{"formula": "F/Si(100)-(2×1) with F-Si-Si-F dimers", "case": "etch step F2(g) → F (on a further Si) + F (on the site's neighbour Si and the site's own Sn), with the surface's Si-Sn (the named bond) parted (the first reaction of F2 near the Sn-Si back bond of (*Si)2SnF2; once the site has reacted with 1 F2; Sn in place of the reacting Si atom), A_cell = 1.18 nm²", "xc": "RPBE//r²SCAN+rVV10", "remark": "r2SCAN+rVV10 missed its lab check on barriers; another bond may react more easily; the saddle may be that of another motion", "activation barrier relative to the adsorbed reactants [eV]": 0.07, "transition-state energy relative to the separated reactants [eV]": 0.27, "Ea (reverse) [eV]": 5.31, "effective barrier (largest energy rise from an earlier to a later state along the pathway) [eV]": 0.27}
{"formula": "methylated a-SiO2 slab modeling SiOCH, bearing 2.8 Si-CH3 groups and 1.4 OH groups per nm²", "case": "reaction O-H* + MoOF4 → O-MoF4(OH)*, in-plane cell area 1.45 nm²", "xc": "rev-vdW-DF2//r²SCAN+rVV10", "remark": "r2SCAN+rVV10 missed its lab check on barriers; a higher saddle may lie on the way; an unconfirmed saddle; one patch of a glass that a learned potential made; the slab may have a lower form", "activation energy from the adsorbed state [eV]": 1.35, "transition-state energy relative to the separated reactants [eV]": 0.64}